Calculated properties

## Sc2Se3 in Fddd, temperature: 300
r²SCAN results
lattice thermal conductivity in its best direction at 300 K by the Boltzmann equation in r2SCAN: 4.20 W/(m K)
mean lattice thermal conductivity with one isotope of each element at 300 K by the Boltzmann equation in r2SCAN: 4.07 W/(m K)
share of the heat-carrying phonons' scattering that is by four-phonon collisions at 300 K by the Boltzmann equation in r2SCAN: 3.9 %
free path beyond which half of the heat is carried at 300 K by the Boltzmann equation in r2SCAN: 65.6 nm
lattice thermal conductivity along a at 300 K by the Boltzmann equation in r2SCAN: 4.05 W/(m K)
lattice thermal conductivity along b at 300 K by the Boltzmann equation in r2SCAN: 4.20 W/(m K)

## InAlO₃ in R3c, #161
r²SCAN results
formation energy: -2.5 eV per atom